Calculated properties

Task: estimate the HSE06 on r2SCAN geometries result for an O atom (bonded to 1 In, 1 Ga and 1 Zn; 2.93 Å from the defect) at interstitial H (charge -1; as H on metal; nearest metals Ga at 1.6 Å, Zn at 2.4 Å, Ga at 3.3 Å, Zn at 3.4 Å and Zn at 3.5 Å) in InGaZnO4 (amorphous, low density, 4.75 g/cm³) (remark: such values missed their lab check; a learned potential made the glass; usually not the lowest form at this charge).
Answer: ¹⁷O quadrupole coupling C_Q (eQV_zz/h) 4.42 MHz

Task: estimate the DFT-HSE06 result for Ir incorporated on the Si sublattice (Ir_Si) in α-quartz silica in P3_221, No. 154 (charge 0, spin 3/2, about C1 symmetry, nucleus: O with 1 Si at 1.61 Å and 1 Ir at 1.84 Å, part of the defect, 1.84 Å from the atom with the most spin).
Answer: ¹⁷O principal hyperfine coupling constant (smallest in magnitude) 8.14 MHz, oxygen-17 hyperfine interaction tensor eigenvalue with the middle absolute value -8.19 MHz, oxygen-17 hyperfine interaction tensor eigenvalue farthest from zero -18.5 MHz and core-polarization contribution to the ¹⁷O isotropic hyperfine coupling constant 11.6 MHz